Calculated properties

## Ge₂C₃ (C2/m)
hybrid DFT (HSE06) results
mean distance from Ge to its 2 nearest neighbours: 1.960 Å